When a substitutional germanium impurity at the gallium site (GeGa) in zinc-blende GaP is calculated with hybrid DFT (HSE06), the nearest-neighbour Ge–P distance, charge state -1 is 2.42 Å and the magnitude of the Ge displacement from its lattice site for defect charge -1 is 0.53 Å.